Calculations on Pd substituting for Pt in TaFePtNi [P4mm] (12.5% Pd) with DFT-PBEsol yield a density of states N(E) averaged over approximately E$_F$ ± 0.4 eV of 0.939 states/eV per atom, an electron spin polarization in an energy window around E$_F$ of -39.50 %, a total magnetic moment per cell of 27.87 μB and a largest on-site spin moment of 2.930 μB.

Calculations on cobalt on the titanium site (Co$_{\mathrm{Ti}}$) in Ti$_3$Fe$_5$ [#229] (16.7% Co doping) with PW91 yield a density of states N(E) averaged over approximately E$_F$ ± 0.4 eV of 0.717 states/eV per atom, an electron spin polarization in an energy window around E$_F$ of -7.94 %, a total magnetic moment per cell of 14.57 μB and a largest on-site spin moment of 2.357 μB.

Calculations on the neutral titanium self-interstitial (Ti$_{\mathrm{i}}$) in Ti$_2$BSn [#194] (32-atom supercell) with SCAN yield a density of states N(E) averaged over approximately E$_F$ ± 0.4 eV of 0.422 states/eV per atom.

Calculations on RuSnBa$_2$O$_6$ [P4/mmm] with DFT-PBE yield a density of states N(E) averaged over approximately E$_F$ ± 0.4 eV of 0.325 states/eV per atom, an electron spin polarization in an energy window around E$_F$ of -27.24 % and a largest on-site spin moment of 1.414 μB.